Calculated properties

When a single Ru adatom on Mo(100) is calculated with r²SCAN+rVV10 (remark: this method missed its lab check on barriers; the program warned about an electronic state; the slab's magnetism may be an artefact), the minimum activation energy for surface diffusion by hopping is 1.151 eV.
When a single Rh adatom on Rh(111) with 25% of the surface-layer atoms replaced by Ta is calculated with DFT-PBEsol (remark: not checked against measurements; the added element's arrangement is assumed), the minimum activation energy for surface diffusion by hopping is 0.573 eV.
When a single Ru adatom on Cu(111) with Bi in a quarter of its top layer is calculated with DFT-PBEsol (remark: not checked against measurements; the adatom is metastable, as it's lower once it enters or rearranges the surface; functionals disagree on its spin; the added element's arrangement is assumed), the minimum activation energy for surface diffusion by hopping is 0.641 eV and the surface exchange barrier is 1.018 eV.
We ran DFT-PBEsol on a single Ag adatom on bare α-Al2O3(0001) (remark: the same calculation in r2SCAN+rVV10 missed its lab check on barriers) and found that its minimum activation energy for surface diffusion by hopping is 0.177 eV.
When an individual In atom on an uncovered TiN(100) substrate is calculated with RPBE (remark: the same calculation in r2SCAN+rVV10 missed its lab check on barriers; the program warned about an electronic state), the minimum activation energy for surface diffusion by hopping is 0.185 eV.
We ran r²SCAN+rVV10 on a single molybdenum atom on the ruthenium (0001) surface covered by a full monolayer of hydrogen at fcc hollow sites (remark: this method missed its lab check on barriers; the adatom is metastable, as it's lower once it enters or rearranges the surface; it may sink or react before it hops) and found that its minimum activation energy for surface diffusion by hopping is 0.615 eV.
We ran r²SCAN+rVV10 on a lone Ru adatom on 1.5% biaxially compressed W(110) (remark: not checked against measurements) and found that its minimum activation energy for surface diffusion by hopping is 0.893 eV.
When an Al adatom on Co(0001) is calculated with r²SCAN+rVV10 (remark: this method missed its lab check on barriers), the minimum activation energy for surface diffusion by hopping is 0.152 eV.